isolated W adatom on W(110) with 0.25 ML of Cu substituted into the surface layer by r2SCAN+rVV10 (remark: the added element's arrangement is assumed) → nearest-neighbour distance to W at the saddle point for the most facile hop 2.34 Å, height above the topmost atom of the clean surface at the saddle point of the lowest-barrier hop 1.72 Å, net Bader charge at the saddle point of the lowest-energy hopping path -0.03 e, Hirshfeld spin moment (absolute value) of the diffusing adatom at the top of the lowest hopping barrier 0.00 μB